r2SCAN run on Y2Ni2Sn (Immm) finished: bare conduction-electron plasma energy E_p = 3.62 eV, minimum Drude plasma frequency over polarization directions = 2.91 eV, lowest plasmon energy = 13.82 eV, quasi-static Q_LSPR (−ε_1/ε_2) at 633 nm = 0.02, total solar absorptance of an opaque surface = 44 %, light transmittance τ_v of a 10 nm layer = 26 %
r2SCAN run on MgIr6P4 (P-6m2) finished: bare conduction-electron plasma energy E_p = 2.75 eV, minimum Drude plasma frequency over polarization directions = 2.53 eV, total solar absorptance of an opaque surface = 53 %, light transmittance τ_v of a 10 nm layer = 24 %, width of the hyperbolic frequency range = 0.00 eV, average interband ε₂ between 800 and 2500 nm = 23
r2SCAN run on Zr6RuRh5 (Cmmm) finished: bare conduction-electron plasma energy E_p = 5.17 eV, minimum Drude plasma frequency over polarization directions = 4.88 eV, lowest plasmon energy = 11.44 eV, quasi-static Q_LSPR (−ε_1/ε_2) at 633 nm = 0.13, total solar absorptance of an opaque surface = 40 %, light transmittance τ_v of a 10 nm layer = 38 %
r2SCAN run on Mg3PdAg2 (P4/mmm) finished: bare conduction-electron plasma energy E_p = 7.89 eV, minimum Drude plasma frequency over polarization directions = 7.30 eV, lowest plasmon energy = 7.87 eV, quasi-static Q_LSPR (−ε_1/ε_2) at 633 nm = 1.5, total solar absorptance of an opaque surface = 17 %, light transmittance τ_v of a 10 nm layer = 36 %
r2SCAN run on HfWMn2 (Fm-3m) finished: bare conduction-electron plasma energy E_p = 3.29 eV, lowest plasmon energy = 14.65 eV, total solar absorptance of an opaque surface = 40 %, light transmittance τ_v of a 10 nm layer = 9 %, average interband ε₂ between 800 and 2500 nm = 31
r2SCAN run on YbOs2Al10 (Cmcm) finished: bare conduction-electron plasma energy E_p = 2.05 eV, minimum Drude plasma frequency over polarization directions = 1.79 eV, lowest plasmon energy = 17.85 eV, total solar absorptance of an opaque surface = 45 %, light transmittance τ_v of a 10 nm layer = 15 %, width of the hyperbolic frequency range = 0.00 eV
r2SCAN run on La2Pd4Ge3Sb (P-4m2) finished: bare conduction-electron plasma energy E_p = 4.29 eV, minimum Drude plasma frequency over polarization directions = 2.94 eV, lowest plasmon energy = 12.51 eV, quasi-static Q_LSPR (−ε_1/ε_2) at 633 nm = 0.14, total solar absorptance of an opaque surface = 42 %, light transmittance τ_v of a 10 nm layer = 34 %
r2SCAN run on Ca2Pd3Sb2 (C2/m) finished: bare conduction-electron plasma energy E_p = 3.74 eV, minimum Drude plasma frequency over polarization directions = 2.34 eV, lowest plasmon energy = 13.22 eV, quasi-static Q_LSPR (−ε_1/ε_2) at 633 nm = 0.03, total solar absorptance of an opaque surface = 49 %, light transmittance τ_v of a 10 nm layer = 37 %
r2SCAN run on MnCo (Pm-3m) finished: bare conduction-electron plasma energy E_p = 5.61 eV, lowest plasmon energy = 7.89 eV, total solar absorptance of an opaque surface = 43 %, light transmittance τ_v of a 10 nm layer = 24 %, average interband ε₂ between 800 and 2500 nm = 21
r2SCAN run on La4MgZn2Al (R-3m) finished: bare conduction-electron plasma energy E_p = 3.17 eV, minimum Drude plasma frequency over polarization directions = 3.03 eV, lowest plasmon energy = 11.50 eV, quasi-static Q_LSPR (−ε_1/ε_2) at 633 nm = 0.16, total solar absorptance of an opaque surface = 39 %, light transmittance τ_v of a 10 nm layer = 20 %
r2SCAN run on La2Cu3Si3 (Amm2) finished: bare conduction-electron plasma energy E_p = 3.36 eV, minimum Drude plasma frequency over polarization directions = 2.95 eV, lowest plasmon energy = 14.49 eV, total solar absorptance of an opaque surface = 49 %, light transmittance τ_v of a 10 nm layer = 28 %, width of the hyperbolic frequency range = 0.00 eV
r2SCAN run on VMo15 (Cmmm) finished: bare conduction-electron plasma energy E_p = 7.97 eV, minimum Drude plasma frequency over polarization directions = 7.80 eV, lowest plasmon energy = 11.17 eV, total solar absorptance of an opaque surface = 34 %, light transmittance τ_v of a 10 nm layer = 14 %, width of the hyperbolic frequency range = 0.00 eV
r2SCAN run on Hf2ZrInN (P4/mmm) finished: bare conduction-electron plasma energy E_p = 2.10 eV, minimum Drude plasma frequency over polarization directions = 2.02 eV, lowest plasmon energy = 16.61 eV, total solar absorptance of an opaque surface = 47 %, light transmittance τ_v of a 10 nm layer = 22 %, width of the hyperbolic frequency range = 0.00 eV
r2SCAN run on LaPd2Si (Cmcm) finished: bare conduction-electron plasma energy E_p = 4.02 eV, minimum Drude plasma frequency over polarization directions = 2.97 eV, lowest plasmon energy = 13.26 eV, quasi-static Q_LSPR (−ε_1/ε_2) at 633 nm = 0.03, total solar absorptance of an opaque surface = 45 %, light transmittance τ_v of a 10 nm layer = 35 %
r2SCAN+rVV10 run on La6AsP3Se2 (C2/m) finished: bare conduction-electron plasma energy E_p = 3.63 eV, minimum Drude plasma frequency over polarization directions = 3.54 eV, lowest plasmon energy = 1.22 eV, transparency bandwidth above the plasmon resonance = 0.42 eV, total solar absorptance of an opaque surface = 65 %, light transmittance τ_v of a 10 nm layer = 57 %
r2SCAN run on CaSc2Au4In (R-3m) finished: bare conduction-electron plasma energy E_p = 3.49 eV, minimum Drude plasma frequency over polarization directions = 3.40 eV, lowest plasmon energy = 11.78 eV, quasi-static Q_LSPR (−ε_1/ε_2) at 633 nm = 0.36, total solar absorptance of an opaque surface = 37 %, light transmittance τ_v of a 10 nm layer = 31 %
r2SCAN run on V2CoPt (P4/mmm) finished: bare conduction-electron plasma energy E_p = 5.46 eV, minimum Drude plasma frequency over polarization directions = 4.44 eV, lowest plasmon energy = 12.55 eV, quasi-static Q_LSPR (−ε_1/ε_2) at 633 nm = 0.04, total solar absorptance of an opaque surface = 35 %, light transmittance τ_v of a 10 nm layer = 12 %
r2SCAN run on Sc4RhAg2In (R-3m) finished: bare conduction-electron plasma energy E_p = 4.04 eV, minimum Drude plasma frequency over polarization directions = 3.52 eV, lowest plasmon energy = 12.05 eV, quasi-static Q_LSPR (−ε_1/ε_2) at 633 nm = 0.04, total solar absorptance of an opaque surface = 44 %, light transmittance τ_v of a 10 nm layer = 38 %
r2SCAN run on Zr4Co3Ga16 (P4/mmm) finished: bare conduction-electron plasma energy E_p = 3.30 eV, minimum Drude plasma frequency over polarization directions = 2.37 eV, lowest plasmon energy = 15.38 eV, total solar absorptance of an opaque surface = 43 %, light transmittance τ_v of a 10 nm layer = 20 %, width of the hyperbolic frequency range = 0.00 eV
r2SCAN run on LaRh3Sn2 (P6mm) finished: bare conduction-electron plasma energy E_p = 4.46 eV, minimum Drude plasma frequency over polarization directions = 3.25 eV, lowest plasmon energy = 10.92 eV, quasi-static Q_LSPR (−ε_1/ε_2) at 633 nm = 0.22, total solar absorptance of an opaque surface = 47 %, light transmittance τ_v of a 10 nm layer = 37 %
r2SCAN run on Ba3In2Ga3 (P63/mmc) finished: bare conduction-electron plasma energy E_p = 2.28 eV, minimum Drude plasma frequency over polarization directions = 1.82 eV, lowest plasmon energy = 10.23 eV, total solar absorptance of an opaque surface = 47 %, light transmittance τ_v of a 10 nm layer = 20 %, width of the hyperbolic frequency range = 0.00 eV
r2SCAN run on HfMoAl (Amm2) finished: bare conduction-electron plasma energy E_p = 2.45 eV, minimum Drude plasma frequency over polarization directions = 2.28 eV, quasi-static Q_LSPR (−ε_1/ε_2) at 633 nm = 0.08, total solar absorptance of an opaque surface = 39 %, light transmittance τ_v of a 10 nm layer = 18 %, average interband ε₂ between 800 and 2500 nm = 49
r2SCAN run on Pd3Se (Immm) finished: bare conduction-electron plasma energy E_p = 5.31 eV, minimum Drude plasma frequency over polarization directions = 4.47 eV, lowest plasmon energy = 16.95 eV, quasi-static Q_LSPR (−ε_1/ε_2) at 633 nm = 0.00, total solar absorptance of an opaque surface = 39 %, light transmittance τ_v of a 10 nm layer = 21 %
r2SCAN run on Sr2Ni6B (Fm-3m) finished: bare conduction-electron plasma energy E_p = 3.37 eV, lowest plasmon energy = 13.06 eV, total solar absorptance of an opaque surface = 46 %, light transmittance τ_v of a 10 nm layer = 25 %, average interband ε₂ between 800 and 2500 nm = 32